With PBEsol, we obtain for monoclinic NiVSbO$_{6}$ (Cc, no. 9) (remark: not the ground state) a net moment of 0.22 μB/atom.